First-principles data

r2SCAN predicts that NaCu$_2$Ti$_2$Te$_4$ (space group R3m) has a mass density of 5.75 g/cm³, an E$_{hull}$ (compound itself excluded from the hull) of 170 meV/atom, an E$_{coh}$ of 3.58 eV/atom and a Fermi-level density of states of 0.30 per eV per atom.